According to r²SCAN, an O atom (bonded to 1 In, 1 Ga and 1 Zn; 3.83 Å from the defect) at interstitial H (charge -1; as H on metal; nearest metals In at 1.9 Å, In at 2.0 Å, Ga at 3.2 Å, Ga at 3.3 Å and Ga at 3.4 Å) in am-InGaZnO4 (remark: not checked against measurements; a learned potential made the glass; usually not the lowest form at this charge; includes a lasting rearrangement of the glass; without the cell's charged background, about 0.2 eV higher per unit of positive charge; with the core hole its sign may differ) has an initial-state ΔBE(O 1s) vs. the O mean in the defect-free film of -0.17 eV and a ΔE_B(O 1s, initial state) with respect to the same site in the defect-free cell of -0.23 eV.